First-principles data

tetragonal AlAs4Ga2In [P-4m2], uniaxial strain ∥ [100]: -2.4% by GFN1-xTB (tight binding) -> average volume per atom 23.6 Å³ per atom